Calculated properties

C18H18Cu3N18Na2O6 in P-1 by r²SCAN+rVV10 → atomic volume 10.7 Å³/atom
Y$_2$CuZn$_5$ in Cmcm by DFT (r2SCAN) → ε″ (interband, 0.5 eV) 107, ε″ (interband, 0.75 eV) 76, ε″ (interband, 1 eV) 52, ε″ (interband, 1.25 eV) 37, ε″ (interband, 1.5 eV) 21, ε″ (interband, 2 eV) 11
CeCoCl$_6$ in P-1 by r²SCAN+U+rVV10 → minimum cobalt–chlorine bond distance d$_{min}$ 2.44 Å, minimum cerium–chlorine bond distance d$_{min}$ 2.61 Å
Zr$_8$MoSn$_2$ in Immm by DFT (r2SCAN) → Zr 4d projected DOS at the Fermi level (states/eV per Zr atom) 1.07, Mo 4d projected DOS at the Fermi level (states/eV per Mo atom) 0.39, Sn 5s projected DOS at the Fermi level (states/eV per Sn atom) 0.024, Sn 5p projected DOS at the Fermi level (states/eV per Sn atom) 0.29
Sc$_7$In in Fm-3m by DFT (r2SCAN) → Sc 3d projected DOS at the Fermi level (states/eV per Sc atom) 0.83, In 5s projected DOS at the Fermi level (states/eV per In atom) 0.001, In 5p projected DOS at the Fermi level (states/eV per In atom) 0.12
Mg$_4$Pd$_{15}$Bi in P4/mmm by DFT (r2SCAN) → calculated electronic band gap E$_g$ with SOC included 0.00 eV
Gd$_2$V$_2$O$_7$ in P-1 by r²SCAN+U shifted to the HSE06 gap → index of refraction at 49° to the b-axis for a wavelength of 589 nm 2.09, refractive index (589 nm, 29° from c) 2.11, n (λ = 589 nm, E at 49° to a) 2.22
MgTiPdPt in F-43m by DFT (r2SCAN) → L* 72, colour parameter a* 5, CIE 1976 b* coordinate -3, chroma C* 6
Cs2PbMnCl6 in Fm-3m by hybrid DFT (HSE06) → calculated E$_g$ 4.04 eV
Cs$_3$KCa$_2$F$_9$ in P-3m1 by hybrid DFT (HSE06) → calculated E$_g$ 0.00 eV
BaY$_2$MnS$_5$ in I4/mcm by DFT (r2SCAN) → in-plane electron effective mass m*$_{ab}$ 0.43 m0, electron effective mass m$_e$* along the c direction 1.5 m0
Nb$_6$MoPt in Pm-3 by DFT (r2SCAN) → reflectivity at 450 nm 62 %, reflectivity at 550 nm 67 %, reflectivity at 633 nm 69 %, reflectivity at 650 nm 69 %